First-principles data

isolated slab with 5 metal-atom layers built from bulk P42/nmc HfO2 in the (101) orientation, indices for (a, b, c) = (3.6, 3.6, 5.2) Å, 1 NH3(ads) per 45 Å² on each side; one-shot HSE06 on r²SCAN+rVV10 orbitals and geometries (remark: this method missed its lab check; it may have no barrier to the lower form; sensitive to the arrangement of H; only metastable; the k-mesh can miss a band edge); ionisation energy (from the bulk band edge, mean of both faces): 7.00 eV